Computed values

We ran r2SCAN+rVV10 on a Se atom (bonded to 2 H, and to Ru of the surface) of intact adsorbed H2Se on bare Ru(0001) (coverage 0.99 per nm²) (remark: at best metastable, as a reacted form is lower) and found that its selenium–hydrogen bond length is 1.48 Å, its interatomic distance of the Se-Ru bond (adsorbate to substrate) is 2.49 Å and its height relative to the topmost heavy atom of the surface before adsorption is 2.5 Å.
When a Se atom (bonded to 2 H, and to Co of the surface) of intact adsorbed H2Se on Si-terminated bare CoSi2(111) surface (outermost trilayer Si-Co-Si) (surface concentration Γ = 0.91 nm⁻²) is calculated with r2SCAN+rVV10 (remark: at best metastable, as a reacted form is lower), the selenium–hydrogen bond length is 1.49 Å, the interatomic distance of the Se-Co bond (adsorbate to substrate) is 2.38 Å and the height relative to the topmost heavy atom of the surface before adsorption is 2.0 Å.